{"formula": "CsLaCdTe3", "sg": "Cmcm", "case": "neutral Cd vacancy, 36-atom cell, from the pure elements", "xc": "vdW-DF3-opt1", "remark": "doubtful: it includes the strain energy of another functional's geometry", "formation energy [eV]": 2.26}
{"formula": "La2PtSi2", "sg": "No. 12", "case": "V(Si)^{0} (9-fold site), 30-atom cell, μi = μi(pure element)", "xc": "r2SCAN", "formation energy [eV]": 2.28}
{"formula": "Rh2InSi", "sg": "No. 123", "case": "V(Rh)^{0}, 32-atom cell, μi = μi(pure element)", "xc": "AM05", "remark": "doubtful: it includes the strain energy of another functional's geometry", "formation energy [eV]": 1.94}
{"formula": "Li4NbFe3O12", "sg": "No. 3", "case": "Li(Fe)^{0} (site 3 of 3), 40-atom cell, μi = μi(pure element)", "xc": "r2SCAN", "remark": "not the ground state; doubtful", "formation energy [eV]": 4.81}
{"formula": "YRuZn4", "sg": "No. 216", "case": "V(Y)^{0}, 24-atom cell, μi = μi(pure element)", "xc": "LDA", "remark": "doubtful: it includes the strain energy of another functional's geometry", "formation energy [eV]": 4.85}
{"formula": "CuC4N2H4Cl2", "case": "V(Cl)^{0} in a sheet, 26-atom cell, μi = μi(pure element)", "xc": "r²SCAN+rVV10", "formation energy [eV]": 1.69}
{"formula": "SrPdF6", "sg": "No. 148", "case": "H(i)^{0}, 32-atom cell, μi = μi(pure element)", "xc": "r2SCAN", "formation energy [eV]": -1.02}
{"formula": "Sc2IrPtIn4", "sg": "No. 38", "case": "Ir(In)^{0} (12-fold site), 24-atom cell, μi = μi(pure element)", "xc": "SevenNet-l3i5 (machine-learned potential)", "formation energy [eV]": 0.10}
{"formula": "SnPt3SSe7", "sg": "P3m1", "case": "neutral Pt vacancy (site 3 of 3), 48-atom cell, from the pure elements", "xc": "r2SCAN", "remark": "doubtful: it includes the strain energy of another functional's geometry", "formation energy [eV]": 3.59}
{"formula": "Sn2HgS3", "sg": "No. 139", "case": "V(Hg)^{0}, 30-atom cell, μi = μi(pure element)", "xc": "HSE06", "remark": "doubtful: it includes the strain energy of another functional's geometry", "formation energy [eV]": -0.54}
{"formula": "CaInClBr2", "sg": "No. 63", "case": "V(Cl)^{0}, 30-atom cell, μi = μi(pure element)", "xc": "PET-OMat-S (machine-learned potential)", "remark": "doubtful: it includes the strain energy of another functional's geometry", "formation energy [eV]": 3.87}
{"formula": "W2V2S5Te3", "sg": "No. 156", "case": "Vac(Te)^{0} (site 2 of 3), 36-atom cell, μi = μi(pure element)", "xc": "HSE06", "remark": "doubtful: it includes the strain energy of another functional's geometry", "formation energy [eV]": 1.88}
{"formula": "Y4Sb3S", "sg": "No. 65", "case": "V(Sb)^{0} (site 1 of 2), 32-atom cell, μi = μi(pure element)", "xc": "r2SCAN", "formation energy [eV]": 3.68}
{"formula": "VMnGa", "sg": "No. 107", "case": "Vac(Ga)^{0}, 27-atom cell, μi = μi(pure element)", "xc": "PET-OMat-S (machine-learned potential)", "formation energy [eV]": 2.20}
{"formula": "In2Ga2P3As", "sg": "No. 38", "case": "O(i)^{0}, 32-atom cell, μi = μi(pure element)", "xc": "LAK", "remark": "doubtful: it includes the strain energy of another functional's geometry", "formation energy [eV]": -1.45}
{"formula": "Cu2HfSSe2", "sg": "No. 2", "case": "V(Se)^{0} (4-fold site), 24-atom cell, μi = μi(pure element)", "xc": "r²SCAN+SOC", "remark": "doubtful: it includes the strain energy of another functional's geometry", "formation energy [eV]": 3.17}
{"formula": "V2NbTa2C5", "sg": "No. 166", "case": "neutral vanadium-on-Ta antisite defect, 40-atom cell, μi = μi(pure element)", "xc": "MACE-MPA-0 (machine-learned potential)", "formation energy [eV]": 0.17}
{"formula": "In3GaSb4", "sg": "Pmm2", "case": "neutral Sb interstitial, 32-atom cell, from the pure elements", "xc": "PBEsol", "remark": "doubtful", "formation energy [eV]": 2.37}
{"formula": "In2GaTe2Se", "sg": "No. 107", "case": "Se(Ga)^{0}, 30-atom cell, μi = μi(pure element)", "xc": "MS1", "remark": "doubtful: it includes the strain energy of another functional's geometry", "formation energy [eV]": 0.61}
{"formula": "KLaFe2O6", "sg": "No. 123", "case": "K(La)^{0}, 40-atom cell, μi = μi(pure element)", "xc": "r²SCAN+rVV10", "formation energy [eV]": 7.90}
{"formula": "WMo3C2", "sg": "No. 3", "case": "V(C)^{0} (site 4 of 4), 24-atom cell, μi = μi(pure element)", "xc": "PET-OMat-S (machine-learned potential)", "formation energy [eV]": 1.01}
{"formula": "SrRh6GeAs3", "sg": "No. 187", "case": "V(As)^{0}, 33-atom cell, μi = μi(pure element)", "xc": "r2SCAN", "formation energy [eV]": 2.86}
{"formula": "BaY3Ru", "sg": "No. 194", "case": "V(Ru)^{0}, 30-atom cell, μi = μi(pure element)", "xc": "HSE06", "remark": "doubtful: it includes the strain energy of another functional's geometry", "formation energy [eV]": 2.07}
{"formula": "TiPt2SSe5", "sg": "No. 156", "case": "V(Se)^{0} (site 2 of 5), 36-atom cell, μi = μi(pure element)", "xc": "r2SCAN", "remark": "doubtful: it includes the strain energy of another functional's geometry", "formation energy [eV]": 1.82}